We ran r2SCAN+rVV10 on a (201̄)-oriented surface of InPbTeI (space group No. 12) and found that its γ_surf is 0.27 J/m^2.
We ran r2SCAN on a (120)-oriented surface of Be₂LiBO₄ (space group No. 62) and found that its γ_surf is 1.13 J/m^2.
When the (10-14) surface of Ti3Cr2Tc2 (space group R-3m) is calculated with r2SCAN, the γ_surf is 2.65 J/m^2.
When a (11̄0)-oriented surface of Y₄SrSi₃O₁₃ (space group No. 1) is calculated with r2SCAN, the γ_surf is 1.27 J/m^2.
When a (0001)-oriented surface of GaAsO₃ (space group No. 182) is calculated with r2SCAN+rVV10, the γ_surf is 0.13 J/m^2.
When a (012̄)-oriented surface of Fe₆Na₅O₁₂ (space group No. 2) is calculated with r2SCAN+U+rVV10, the γ_surf is 0.85 J/m^2.
We ran r2SCAN on the (100) surface of Ca3Ir4Ge13 (space group Pm-3n) (another cut) and found that its γ_surf is 0.99 J/m^2.
We ran r2SCAN+rVV10 on a (102)-oriented surface of PaNaO₃ (space group No. 129) and found that its γ_surf is 0.73 J/m^2.